Calculated properties

trigonal Cu2GaAlO4 (copper gallium aluminum oxide) [No. 164] (-0.8% (0001) biaxial strain) was studied in r²SCAN, where its energy relative to the unstrained cell equals 1.614 meV/atom.

Within MACE-MPA-0 (machine-learned potential), monoclinic intermetallic CoCu2Al4 [No. 12] (+3% (001) biaxial strain) is found to have an energy relative to the unstrained cell of 9.120 meV/atom and a mean in-plane stress, positive in tension of 3.217 GPa.

orthorhombic GaZnPdIr2FeTi2 [No. 24] (-2.4% strain applied along the [100] axis) was studied in SevenNet-l3i5 (machine-learned potential) (remark: doubtful: it relaxed to a cell whose proportions differ from the given one's by over 8%), where its energy relative to the unstrained cell equals 1.362 meV/atom and its uniaxial stress, positive in tension equals -1.470 GPa.

Within PET-OMat-S (machine-learned potential), monoclinic intermetallic Sr4CuAg3Zn2 [No. 8] (-1% (001) biaxial strain) is found to have an energy relative to the unstrained cell of 1.093 meV/atom and a mean in-plane stress, positive in tension of -0.610 GPa.

Within GGA-PBEsol, Na2Ba2UO2S4 [P-1] (+3% biaxial strain in the (001) plane) is found to have an energy relative to the unstrained cell of 8.200 meV/atom and a mean in-plane stress, positive in tension of 1.832 GPa.

tetragonal Co2Nb2SiGe [No. 115] (-2.4% strain applied along the [001] axis) was studied in MACE-MPA-0 (machine-learned potential), where its energy relative to the unstrained cell equals 5.848 meV/atom and its uniaxial stress, positive in tension equals -5.048 GPa.

monoclinic intermetallic CoNi2 [No. 12] (under uniaxial strain of -3% in the [010] direction, other dimensions fixed) was studied in PET-OMat-S (machine-learned potential), where its energy relative to the unstrained cell equals 8.348 meV/atom and its uniaxial stress, positive in tension equals -8.508 GPa.

Within PET-MAD-S 1.6 (machine-learned potential), orthorhombic HfZnCuLiS4 [No. 16] (+1% strain applied along the [010] axis) is found to have an energy relative to the unstrained cell of 0.227 meV/atom and a uniaxial stress, positive in tension of 0.356 GPa.

tetragonal intermetallic ScPt2Ga7 [No. 139] (-1.2% (110) biaxial strain) was studied in GGA-PBEsol (remark: doubtful), where its energy relative to the unstrained cell equals 2.334 meV/atom.

trigonal intermetallic Ag8Li [No. 164] (-1.5% strain applied along the [0001] axis) was studied in CHGNet 0.3.0 (machine-learned potential), where its energy relative to the unstrained cell equals 0.751 meV/atom and its uniaxial stress, positive in tension equals -0.980 GPa.

Within r2SCAN+D3(BJ), monoclinic C10H10F6ClN2P [No. 12] (+4.5% shear, axes [100] and [010]) is found to have an energy relative to the unstrained cell of 0.093 meV/atom and a shear stress of 0.059 GPa.

sigma-AlTa2 (+2.4% equibiaxial strain in (001), other strain components zero) was studied in SevenNet-0 (machine-learned potential), where its energy relative to the unstrained cell equals 22.91 meV/atom and its mean in-plane stress, positive in tension equals 8.437 GPa.

Within EAM (force field), monoclinic intermetallic Ta2W5 [No. 12] (+3% (001) biaxial strain) is found to have an energy relative to the unstrained cell of 39.47 meV/atom and a mean in-plane stress, positive in tension of 12.37 GPa.

Within SevenNet-0 (machine-learned potential), monoclinic SnCa2Ba4GeTe8 [No. 12] (+1.5% shear, axes [001] and [010]) is found to have an energy relative to the unstrained cell of 0.745 meV/atom and a shear stress of 0.424 GPa.

AgCuAu3Sn3 [P3m1] (-1.5% biaxial strain in the (10-10) plane) was studied in PET-OMat-S (machine-learned potential), where its energy relative to the unstrained cell equals 2.043 meV/atom and its mean in-plane stress, positive in tension equals -1.049 GPa.

Within MACE-MPA-0 (machine-learned potential), hexagonal intermetallic BaAgBi [No. 194] (+3% (11-20) biaxial strain) is found to have an energy relative to the unstrained cell of 9.634 meV/atom and a mean in-plane stress, positive in tension of 1.436 GPa.

Within PET-OMat-S (machine-learned potential), hexagonal Fe6TiGe4Si2 [No. 191] (under uniaxial strain of +3% in the [1-100] direction, other dimensions fixed) is found to have an energy relative to the unstrained cell of 8.038 meV/atom and a uniaxial stress, positive in tension of 6.559 GPa.

tetragonal TiVO4 (titanium vanadium oxide) [No. 109] (-1% strain applied along the [100] axis) was studied in MACE-MPA-0 (machine-learned potential), where its energy relative to the unstrained cell equals 0.957 meV/atom and its uniaxial stress, positive in tension equals -3.057 GPa.

Co2Al3 [P-3m1] (-1% biaxial strain in the (11-20) plane) was studied in MACE-MPA-0 (machine-learned potential), where its energy relative to the unstrained cell equals 2.445 meV/atom and its mean in-plane stress, positive in tension equals -2.920 GPa.

Within SevenNet-l3i5 (machine-learned potential), Sc3Y2Ga2N7 [R3m] (-2.4% biaxial strain in the (0001) plane) is found to have an energy relative to the unstrained cell of 16.55 meV/atom and a mean in-plane stress, positive in tension of -9.427 GPa.

Within MACE-MPA-0 (machine-learned potential), monoclinic intermetallic TaNb2Ru8Co [No. 8] (-1.5% (001) biaxial strain) is found to have an energy relative to the unstrained cell of 10.11 meV/atom and a mean in-plane stress, positive in tension of -7.617 GPa.

Within PET-OMat-S (machine-learned potential), NbRh2Zn [I4/mmm] (+1.8% shear strain between [001] and [110]) is found to have an energy relative to the unstrained cell of 1.411 meV/atom and a shear stress of 1.675 GPa.

tetragonal GeSnTe2 [No. 123] (+4.5% shear, axes [001] and [110]) was studied in revTPSS, where its energy relative to the unstrained cell equals 3.648 meV/atom and its shear stress equals 0.878 GPa.

Within GGA-PBEsol, orthorhombic RbNa5As2 (rubidium sodium arsenide) [No. 71] (-1% (010) biaxial strain) is found to have an energy relative to the unstrained cell of 1.008 meV/atom and a mean in-plane stress, positive in tension of -0.368 GPa.